Simulation summary

* bare Mo(110), intact adsorbed HNEt2, coverage 0.89 per nm²: r²SCAN on r²SCAN+rVV10 geometries work function with the adsorbate present 3.54 eV
* clean Cu(111), intact adsorbed Si(OMe)4, surface concentration Γ = 1.14 nm⁻²: r²SCAN on r²SCAN+rVV10 geometries work function with the adsorbate present 3.91 eV